Calculated properties

Calculations on the (Oᵢ–Ti_{Zr}) defect complex in monoclinic ZrO₂ (charge +1, spin 1/2, about C1 symmetry, nucleus: Zr with 8 O at 2.10 to 2.37 Å, 2.2 Å from the atom with the most spin) with DD-PBE0 on HSE06 geometries yield a C_Q(⁹¹Zr) of -38.9 MHz and an integrated spin magnetization in the atom's Voronoi volume of -0.012 electrons.

Calculations on Al on Hf's site next to N on O's site in HfZrO4 (space group Pc) (polar orthorhombic phase, Hf and Zr in alternate (001) planes, charge +1, spin 1/2, on the O site with 2 Hf and 1 Zr at a mean 2.11 Å, about C1 symmetry, nucleus: Zr with 7 O at 2.04 to 2.30 Å, 3.08 Å from the atom with the most spin) with PBEsol on HSE06 geometries yield a C_Q(⁹¹Zr) of -41.9 MHz and an integrated spin magnetization in the atom's Voronoi volume of 0.012 electrons.